| formula | symmetry | case | theory | remark | result |
|---|---|---|---|---|---|
| Sc5SiS4 | I4/m | - | r²SCAN | - | computed band gap 0.00 eV |
| CaB12Sn | Fm-3m | Al substituting for B, 1 in 48 | optB88-vdW | doubtful: it includes the strain energy of another functional's geometry | substitution energy 2.95 eV |